First-principles data

With BEEF-vdW, we obtain for the (100) facet of hafnium silicide (Hf$_{3}$Si$_{2}$) (P4/mbm) (t$_{film}$ = 7.0 Å) a mean density of states in a window of roughly ±0.2 eV centred on E$_{F}$ of 1.082 states/eV per atom.